DFT results

bare (110)-oriented molybdenum surface, surface Mo atom (bonded to 10 Mo, and to O of the adsorbate; 0.1 Å above the adsorbate-free surface's top heavy atom; one of 3 alike) beside intact adsorbed acetic acid, coverage 0.89 per nm² by r2SCAN ΔSCF on r2SCAN+rVV10 geometries → Mo 3d5/2 XPS peak position on a Fermi-referenced binding-energy scale calibrated with one measured line 227.85 eV, molybdenum 3d5/2 core-electron binding energy shift (ΔCEBE) from the same level in the substrate -0.04 eV, initial-state contribution to the Mo 3d5/2 core-level shift relative to the substrate peak 0.09 eV, relaxation contribution to the Mo 3d5/2 chemical shift with respect to the substrate peak -0.13 eV